According to r2SCAN+rVV10, Ti-substituted Pca2₁ ZrO<sub>2</sub>, 6.25% of cation sites ((111) film, -3% epitaxial strain, one Zr<sub>30</sub>Ti<sub>2</sub>O<sub>64</sub> SQS supercell) has a V per cation of 32.39 Å^3, a mean displacement of the anions along the polar axis from the cubic fluorite positions of 0.316 Å and an in-plane film stress, averaged over the two in-plane directions (tensile > 0) of -12.9 GPa. At the r2SCAN+rVV10 level, the antipolar Pbca phase of HfO<sub>2</sub> with 3.12% cation-site Ta and 1.56% anion-site N substitution (unstressed, disorder represented by a single Hf<sub>31</sub>TaO<sub>63</sub>N quasirandom cell) shows a V per cation of 32.82 Å^3. According to r2SCAN+rVV10, polar orthorhombic (Pca21) ZrO2 with La on 3.12% of the cation sites, Y on 3.12% of the cation sites and compensating vacancies on 1.56% of the O sites (stress-free, one quasi-random Zr30LaYO63 cell, uniform polarization reversal with the polar and spacer layers swapping roles) has a volume per cation at the transition state of 34.43 Å^3 and a calculated band gap (at the transition state) of 4.00 eV. According to r2SCAN+rVV10, wurtzite Al0.75Sc0.25N with Si on 6.25% of the cation sites and compensating vacancies on 2.08% of the cation sites ((0001) film at -3% biaxial strain, one quasi-random Al32Sc12Si3N48 cell) has a V per cation of 21.56 Å^3, a ratio of the c to the a lattice parameter of 1.646, an average internal parameter u of 0.3810 and an in-plane film stress, averaged over the two in-plane directions (tensile > 0) of -11.8 GPa. According to r2SCAN+rVV10, polar Pca2₁ Hf<sub>0.5</sub>Zr<sub>0.5</sub>O<sub>2</sub> containing Gd on 6.25% of cation sites together with compensating O-site vacancies on 1.56% of O sites (in-plane cell vectors of the polar phase's (111) plane scaled by +1% biaxial strain, own orientation of lowest energy, one special quasi-random Hf<sub>15</sub>Zr<sub>15</sub>Gd<sub>2</sub>O<sub>63</sub> cell) has a V per cation of 34.33 Å^3 and an in-plane film stress, averaged over the two in-plane directions (tensile > 0) of 3.6 GPa. At the r2SCAN+rVV10 level, polar orthorhombic (Pca21) HfO2 with Sm on 12.5% of the cation sites and compensating vacancies on 3.12% of the O sites (stress-free, one quasi-random Hf28Sm4O62 cell, uniform polarization reversal with the polar and spacer layers swapping roles) (remark: 4f levels left out) shows a volume per cation at the transition state of 34.31 Å^3 and a calculated band gap (at the transition state) of 4.25 eV. At the r2SCAN+rVV10 level, w-ZnO:Mg with Mg at 66.7% of cation sites ((0001) epitaxial film, biaxial strain of -1%, alloy modelled by one Mg<sub>32</sub>Zn<sub>16</sub>O<sub>48</sub> SQS, spatially uniform P reversal passing through hexagonal BN-like layers) shows a volume per cation at the transition state of 20.44 Å^3, a saddle-point c/a ratio of 1.408 and a calculated band gap (at the transition state) of 3.22 eV. At the r2SCAN+rVV10 level, AlN, layered hexagonal, buckling suppressed by constraint, B dopant on 25% of cation sites (unstressed, disorder represented by a single Al<sub>36</sub>B<sub>12</sub>N<sub>48</sub> quasirandom cell) shows a V per cation of 18.76 Å^3 and a ratio of the c to the a lattice parameter of 1.536. According to r2SCAN+rVV10, tetragonal (P42/nmc) HfO2 with Mg on 3.12% of the cation sites and compensating vacancies on 1.56% of the O sites (clamped to the polar phase's (111) plane at -1% biaxial strain, in its own lowest orientation, one quasi-random Hf31MgO63 cell) (remark: the tetragonal cell is distorted, and is tetragonal only on average) has a V per cation of 32.91 Å^3 and an in-plane film stress, averaged over the two in-plane directions (tensile > 0) of -0.7 GPa. At the r2SCAN+rVV10 level, wz-Al<sub>0.75</sub>Sc<sub>0.25</sub>N with Zr and compensating vacancies on 6.25% and 2.08% of the cation lattice sites, respectively ((0001) film, +1% epitaxial strain, one Al<sub>32</sub>Sc<sub>12</sub>Zr<sub>3</sub>N<sub>48</sub> SQS supercell) shows a V per cation of 23.10 Å^3, a ratio of the c to the a lattice parameter of 1.473, an average internal parameter u of 0.4092 and an in-plane film stress, averaged over the two in-plane directions (tensile > 0) of 3.0 GPa. At the r2SCAN+rVV10 level, Ti-substituted Pca2₁ HfO<sub>2</sub>, 6.25% of cation sites ((001) film, -3% epitaxial strain, one Hf<sub>30</sub>Ti<sub>2</sub>O<sub>64</sub> SQS supercell) shows a V per cation of 31.50 Å^3, a mean displacement of the anions along the polar axis from the cubic fluorite positions of 0.310 Å and an in-plane film stress, averaged over the two in-plane directions (tensile > 0) of -16.1 GPa. According to r2SCAN+rVV10, Ca and Si co-doped wurtzite AlN (16.7% and 16.7% of cation sites, respectively) ((0001) film, -3% epitaxial strain, one Al<sub>32</sub>Ca<sub>8</sub>Si<sub>8</sub>N<sub>48</sub> SQS supercell) has a V per cation of 21.34 Å^3, a ratio of the c to the a lattice parameter of 1.679, an average internal parameter u of 0.3745 and an in-plane film stress, averaged over the two in-plane directions (tensile > 0) of -12.4 GPa. According to r2SCAN+rVV10, tetragonal (P42/nmc) ZrO2 with Al on 6.25% of the cation sites and compensating vacancies on 1.56% of the O sites (clamped to the polar phase's (001) plane at -3% biaxial strain, in its own lowest orientation, one quasi-random Zr30Al2O63 cell) has a V per cation of 32.72 Å^3 and an in-plane film stress, averaged over the two in-plane directions (tensile > 0) of -7.8 GPa. At the r2SCAN+rVV10 level, wurtzite Al<sub>0.67</sub>Sc<sub>0.33</sub>N carrying Ti on the cation sublattice at 2.08% site occupancy and C on the anion sublattice at 2.08% site occupancy (cell relaxed to zero stress, single Al<sub>31</sub>Sc<sub>16</sub>TiCN<sub>47</sub> SQS, lowest-energy polarization inversion path found with no imposed uniformity, 48 f.u.) shows a volume per cation at the transition state of 23.34 Å^3, a saddle-point c/a ratio of 1.509 and a calculated band gap (at the transition state) of 2.98 eV. At the r2SCAN+rVV10 level, Zr-substituted Pca2₁ HfO<sub>2</sub>, 50% of cation sites (zero stress, single Hf<sub>16</sub>Zr<sub>16</sub>O<sub>64</sub> SQS, homogeneous polarization switching via Pbcm, O ions crossing the cation planes) shows a volume per cation at the transition state of 32.65 Å^3 and a calculated band gap (at the transition state) of 4.66 eV. At the r2SCAN+rVV10 level, polar Pca2₁ Hf<sub>0.5</sub>Zr<sub>0.5</sub>O<sub>2</sub> containing Ba on 3.12% of cation sites together with compensating O-site vacancies on 1.56% of O sites ((111) film, +2% epitaxial strain, one Zr<sub>16</sub>Hf<sub>15</sub>BaO<sub>63</sub> SQS supercell) shows a V per cation of 34.60 Å^3, a mean displacement of the anions along the polar axis from the cubic fluorite positions of 0.268 Å and an in-plane film stress, averaged over the two in-plane directions (tensile > 0) of 6.1 GPa. According to r2SCAN+rVV10, polar orthorhombic ZrO<sub>2</sub> (space group Pca2_1) with compensating V_O on 1.56% of O sites and Y on 6.25% of cation sites, the dopants filling adjacent cation planes normal to the b axis in turn (σ = 0, Zr<sub>30</sub>Y<sub>2</sub>O<sub>63</sub> supercell) has a V per cation of 34.25 Å^3 and a mean displacement of the anions along the polar axis from the cubic fluorite positions of 0.271 Å. According to r2SCAN+rVV10, B and Y co-doped wurtzite AlN (12.5% and 12.5% of cation sites, respectively) (unstressed, disorder represented by a single Al<sub>36</sub>B<sub>6</sub>Y<sub>6</sub>N<sub>48</sub> quasirandom cell) has a V per cation of 21.62 Å^3, a ratio of the c to the a lattice parameter of 1.578 and an average internal parameter u of 0.3815. According to r2SCAN+rVV10, Hf<sub>0.5</sub>Zr<sub>0.5</sub>O<sub>2</sub>:(Y,Ta) in the polar Pca2₁ phase, on 6.25% and 6.25% of cation sites respectively ((001) film, -2% epitaxial strain, one Hf<sub>14</sub>Zr<sub>14</sub>Y<sub>2</sub>Ta<sub>2</sub>O<sub>64</sub> SQS supercell) has a V per cation of 32.77 Å^3, a mean displacement of the anions along the polar axis from the cubic fluorite positions of 0.299 Å and an in-plane film stress, averaged over the two in-plane directions (tensile > 0) of -9.9 GPa. According to r2SCAN+rVV10, polar Pca2₁ HfO<sub>2</sub> containing Sm on 6.25% of cation sites together with compensating O-site vacancies on 1.56% of O sites (unstressed, disorder represented by a single Hf<sub>30</sub>Sm<sub>2</sub>O<sub>63</sub> quasirandom cell) has a V per cation of 33.62 Å^3 and a mean displacement of the anions along the polar axis from the cubic fluorite positions of 0.275 Å. According to r2SCAN+rVV10, w-Al<sub>0.67</sub>Sc<sub>0.33</sub>N:La with La at 2.08% of cation sites (unstressed, disorder represented by a single Al<sub>31</sub>Sc<sub>16</sub>LaN<sub>48</sub> quasirandom cell) has a V per cation of 23.34 Å^3, a ratio of the c to the a lattice parameter of 1.529 and an average internal parameter u of 0.3959. At the r2SCAN+rVV10 level, Ce:Hf<sub>0.5</sub>Zr<sub>0.5</sub>O<sub>2</sub> in the antipolar Pbca phase, 6.25 cation% Ce (in-plane cell vectors of the polar phase's (111) plane scaled by -3% biaxial strain, own orientation of lowest energy, one special quasi-random Hf<sub>15</sub>Zr<sub>15</sub>Ce<sub>2</sub>O<sub>64</sub> cell) shows a V per cation of 32.64 Å^3 and an in-plane film stress, averaged over the two in-plane directions (tensile > 0) of -12.9 GPa. At the r2SCAN+rVV10 level, charge-compensated Y/Gd co-doped polar orthorhombic HfO<sub>2</sub> (Pca2_1) with Y on 3.12% and Gd on 3.12% of cation sites and vacancies on 1.56% of O sites (fully relaxed at zero stress, one Hf<sub>30</sub>YGdO<sub>63</sub> special quasirandom structure, uniform switching path that exchanges the polar and spacer layers) (remark: another path to the same state is lower; 4f levels left out) shows a volume per cation at the transition state of 35.54 Å^3 and a calculated band gap (at the transition state) of 3.97 eV. At the r2SCAN+rVV10 level, Ce-substituted Pca2₁ ZrO<sub>2</sub>, 6.25% of cation sites (in-plane cell vectors of the polar phase's (001) plane scaled by -3% biaxial strain, own orientation of lowest energy, one special quasi-random Zr<sub>30</sub>Ce<sub>2</sub>O<sub>64</sub> cell) shows a V per cation of 33.85 Å^3 and an in-plane film stress, averaged over the two in-plane directions (tensile > 0) of -4.9 GPa.